First-principles data

Compound & Space group & Case & Method & Thermopower at 600 K for electron doping of 10²¹ cm⁻³ in the DOS scattering model [uV/K] & Seebeck coefficient α with DOS-proportional scattering at a p-type doping level of 10²¹ cm⁻³ and 600 K [uV/K] \\
\hline
RbCuH2 & C2/c & temperature: 600, bands: hse06, doping: 21 & Boltzmann transport with scattering in proportion to the density of states (r2SCAN's bands fitted to HSE06's, with spin-orbit coupling) & -14 & 107 \\
ScSeCl & P3m1 & temperature: 600, doping: 21 & scattering in proportion to the density of states in r2SCAN with spin-orbit coupling & -187 & 82 \\
orthorhombic TiSe$_3$ & Cmcm & temperature: 600, doping: 21 & scattering in proportion to the density of states in r2SCAN with spin-orbit coupling & -78 & 57 \\
cubic KAg$_3$TiSe$_4$ & P-43m & - & scattering in proportion to the density of states in r2SCAN with spin-orbit coupling & -75 & 70 \\
orthorhombic Sc$_2$S$_2$BrCl & Pmm2 & - & scattering in proportion to the density of states in r2SCAN with spin-orbit coupling & -147 & -2 \\